Task: estimate the HSE result for Hf2GeSiO8 (space group Cmm2, #35) (cell parameters taken from Hf2SnSiO8).
Answer: average nearest-neighbor distance 1.901 angstrom and Ge-site bond length averaged over the 6 nearest neighbours 1.958 angstrom

Q: What does r²SCAN give for Y3ScCu4 (space group P4/mmm, #123) (cell parameters taken from Y3ScIr4)?
A: The average nearest-neighbor distance is 2.877 angstrom and the Cu-site bond length averaged over the 14 nearest neighbours is 3.109 angstrom.

Task: estimate the r²SCAN result for GePdNi2Si2 (space group P4mm, #99) (cell parameters taken from PtPdNi2Si2).
Answer: average nearest-neighbor distance 2.385 angstrom and Ge-site bond length averaged over the 13 nearest neighbours 2.772 angstrom

Task: estimate the r²SCAN result for Ti2RhC (space group P63/mmc, #194) (cell parameters taken from V2RhC).
Answer: average nearest-neighbor distance 2.183 angstrom and Ti-site bond length averaged over the 3 nearest neighbours 2.045 angstrom

Task: estimate the r²SCAN result for YTi2N3 (space group P-3m1, #164) (cell parameters taken from YZr2N3).
Answer: average nearest-neighbor distance 2.308 angstrom and Ti-site bond length averaged over the 6 nearest neighbours 2.279 angstrom

Task: estimate the GGA-PBEsol result for Sb3GaN2As2 (space group Cmm2, #35) (cell parameters taken from In3GaN2As2).
Answer: average nearest-neighbor distance 2.169 angstrom and Sb-site bond distance averaged over the first neighbor shell 2.342 angstrom

Task: estimate the r²SCAN result for Mo2AlC (space group P63/mmc, #194) (cell parameters taken from Ta2AlC).
Answer: average nearest-neighbor distance 2.330 angstrom and Mo-site bond length averaged over the 3 nearest neighbours 2.143 angstrom

Task: estimate the r²SCAN result for Cd3PbSe4 (space group Pmmm, #47) (cell parameters taken from Ca3PbSe4).
Answer: average nearest-neighbor distance 2.944 angstrom and Cd-site bond length averaged over the 6 nearest neighbours 2.980 angstrom

Q: What does HSE give for InGa3N4 (space group R3m, #160) (+1.5% shear deformation between [1-100] and [11-20])?
A: The average nearest-neighbor distance is 1.959 angstrom, the distance from indium to the closest atom in its first coordination shell is 2.077 angstrom and the maximum distance from In to its first-shell neighbors is 2.162 angstrom.

Task: estimate the r²SCAN result for SrCaO2 (space group I41/amd, #141) ([110] axis strained by +3%, remaining dimensions unchanged).
Answer: average nearest-neighbor distance 2.423 angstrom, distance from strontium to the closest atom in its first coordination shell 2.540 angstrom and maximum distance from Sr to its first-shell neighbors 2.579 angstrom

Task: estimate the r²SCAN result for rutile germanium oxide (under biaxial strain of +2% in the (110) plane, other dimensions fixed).
Answer: average nearest-neighbor distance 1.907 angstrom, distance from germanium to the closest atom in its first coordination shell 1.900 angstrom and maximum distance from Ge to its first-shell neighbors 1.955 angstrom

Task: estimate the r²SCAN result for AgZrRuRh (space group F-43m, #216) (cell parameters taken from MgZrRuRh).
Answer: average nearest-neighbor distance 2.752 angstrom and Ag-site bond length averaged over the 8 nearest neighbours 2.752 angstrom

Q: What does r²SCAN give for Sc2RuCd2 (space group I4/mmm, #139) (cell parameters taken from Sc2RuZn2)?
A: The average nearest-neighbor distance is 2.738 angstrom and the Cd-site bond length averaged over the 14 nearest neighbours is 3.025 angstrom.

Task: estimate the r²SCAN result for CdB2PbO6 (space group R-3, #148) (under biaxial strain of +2.4% in the (10-10) plane, other dimensions fixed).
Answer: average nearest-neighbor distance 1.558 angstrom, distance from boron to the closest atom in its first coordination shell 1.382 angstrom and maximum distance from B to its first-shell neighbors 1.384 angstrom

Q: What does r²SCAN give for delafossite PdCoO2 (space group R-3m) (+2.4% shear strain between [11-20] and [0001])?
A: The average nearest-neighbor distance is 1.917 angstrom, the distance from cobalt to the closest atom in its first coordination shell is 1.890 angstrom and the maximum distance from Co to its first-shell neighbors is 1.896 angstrom.

Q: What does r²SCAN give for Zn2Hg2Se3Te (space group P3m1, #156) (cell parameters taken from Cd2Hg2Se3Te)?
A: The average nearest-neighbor distance is 2.634 angstrom and the Zn-site bond length averaged over the 4 nearest neighbours is 2.656 angstrom.

Q: What does r²SCAN give for AgGaS2 (space group I-42d) (on the lattice of AgInS2)?
A: The average nearest-neighbor distance is 2.450 angstrom and the Ga-site bond length averaged over the 4 nearest neighbours is 2.371 angstrom.

Q: What does r²SCAN give for Nb7Cu (space group P4/mmm) (on the lattice of Nb7Au)?
A: The average nearest-neighbor distance is 2.854 angstrom and the Cu-site bond length averaged over the 14 nearest neighbours is 3.043 angstrom.

Task: estimate the r²SCAN result for Mg2Sc2Cu (space group I4/mmm, #139) ([100] axis strained by -1.5%, remaining dimensions unchanged).
Answer: average nearest-neighbor distance 2.892 angstrom, distance from magnesium to the closest atom in its first coordination shell 3.063 angstrom and maximum distance from Mg to its first-shell neighbors 3.278 angstrom

Task: estimate the HSE result for InAl3P4 (space group Pmm2) (on the lattice of InAl3As4).
Answer: average nearest-neighbor distance 2.475 angstrom and P-site bond length averaged over the 4 nearest neighbours 2.506 angstrom

Q: What does HSE give for Ba4SbTe2I (space group I4/mmm) (on the lattice of Ba4SbTe2Br)?
A: The average nearest-neighbor distance is 3.438 angstrom and the I-site bond length averaged over the 6 nearest neighbours is 3.572 angstrom.

Task: estimate the r2SCAN+D3(BJ) result for YCdNS (space group R-3m, #166) (cell parameters taken from YZnNS).
Answer: average nearest-neighbor distance 2.405 angstrom and Cd-site bond length averaged over the 4 nearest neighbours 2.363 angstrom

Task: estimate the r²SCAN result for PtSi2 (space group Fm-3m, #225) (cell parameters taken from NiSi2).
Answer: average nearest-neighbor distance 2.331 angstrom and Pt-site bond length averaged over the 8 nearest neighbours 2.331 angstrom

Q: What does r²SCAN give for Sr2BiH2 (space group I4/mmm, #139) (cell parameters taken from Sr2BiF2)?
A: The average nearest-neighbor distance is 2.702 angstrom and the H-site bond length averaged over the 4 nearest neighbours is 2.474 angstrom.

Q: What does r²SCAN give for Ti2S (space group P-3m1, #164) (cell parameters taken from Hf2S)?
A: The average nearest-neighbor distance is 2.591 angstrom and the Ti-site bond length averaged over the 3 nearest neighbours is 2.591 angstrom.

Task: estimate the r²SCAN result for Cu2In4SbPSe4 (space group C222, #21) (cell parameters taken from Cu2In4SbPTe4).
Answer: average nearest-neighbor distance 2.643 angstrom and Se-site bond length averaged over the 4 nearest neighbours 2.671 angstrom

Q: What does r²SCAN give for TiAg5 (space group P4/mmm, #123) (cell parameters taken from HfAg5)?
A: The average nearest-neighbor distance is 2.922 angstrom and the Ti-site bond length averaged over the 12 nearest neighbours is 2.930 angstrom.

Q: What does r²SCAN give for scheelite hafnium germanate (under biaxial strain of +2.4% in the (001) plane, other dimensions fixed)?
A: The average nearest-neighbor distance is 1.858 angstrom, the distance from hafnium to the closest atom in its first coordination shell is 2.174 angstrom and the maximum distance from Hf to its first-shell neighbors is 2.281 angstrom.

Q: What does r²SCAN give for MoWB (space group Cmcm, #63) (cell parameters taken from NbWB)?
A: The average nearest-neighbor distance is 2.258 angstrom and the Mo-site bond length averaged over the 6 nearest neighbours is 2.390 angstrom.

Q: What does r²SCAN give for Sc3InN4 (space group Pm-3m, #221) ([111] axis strained by -3%, remaining dimensions unchanged)?
A: The average nearest-neighbor distance is 2.254 angstrom, the distance from nitrogen to the closest atom in its first coordination shell is 2.254 angstrom and the maximum distance from N to its first-shell neighbors is 2.254 angstrom.

Task: estimate the rVV10 result for TiSn3S3Se5 (space group P3m1) (+1.6% uniaxial strain along [1-100], other dimensions held).
Answer: average nearest-neighbor distance 2.648 angstrom, distance from sulfur to the closest atom in its first coordination shell 2.426 angstrom and maximum distance from S to its first-shell neighbors 2.671 angstrom

Task: estimate the r²SCAN result for MgCdSeTe (space group R3m, #160) (cell parameters taken from MgZnSeTe).
Answer: average nearest-neighbor distance 2.589 angstrom and Cd-site bond length averaged over the 4 nearest neighbours 2.677 angstrom